DFT results

Formula; Symmetry; Functional; Result
calcium beryllium selenide (CaBeSe2); I-42d, No. 122; HSE06 hybrid DFT; calculated band-gap energy 3.29 eV
CuBS2; I-42d; r2SCAN meta-GGA; formation enthalpy -0.45 eV/atom